First-principles data

| formula | symmetry | case | theory | energy of substitution [eV] |
|---|---|---|---|---|
| Y2Pt4ZnGa3 | C222, orthorhombic | substitutional In impurity at the Ga site (InGa) (8-fold site), site fraction 1/9 | SevenNet-0 (machine-learned potential) | 0.40 |
| rhombohedral perovskite BiAlO3 | - | substitutional Te impurity at the Al site (TeAl), site fraction 1/8 | SevenNet-0 (machine-learned potential) | 7.68 |